Calculated properties

r²SCAN+rVV10 run on ferroelectric Pca2_1 Hf0.5Zr0.5O2(001) film sandwiched between Mo(110) electrodes under short-circuit conditions, 8 cation planes thick, ordered alloy, bcc Mo strained to fit the film, abrupt single-domain model, polarization counted from cubic fluorite, with W in place of the metal of the electrode's first plane at its top interface, polarized toward the top interface, at the interface that the polarization points away from (remark: not checked against measurements) finished: areal density of contacts from the film's Zr to the electrode's Mo = 13.9 per nm², shortest length of contacts from the film's Zr to the electrode's Mo = 2.95 Å, mean length of contacts from the film's Zr to the electrode's Mo = 3.42 Å